Calculated properties

According to rev-vdW-DF2, the reaction Ru(C6H6)(chd)* → Ru(chd)* + C6H6* on Ru(0001) (chd: 1,3-cyclohexadiene) (remark: this method puts whole depositions too far uphill) has a reaction energy at infinite separation of the adsorbed species of -2.52 eV.